Simulation summary

Task: estimate the r2SCAN-D4//ωB97X-D3(BJ) result for the product complex for the gas-phase ligand-exchange reaction ZrHF3 + SiH4 → ZrH2F2 + SiH3F (spin-zero state) (remark: not checked against measurements).
Answer: enthalpy at 298 K relative to the separated reactants 74.0 kJ/mol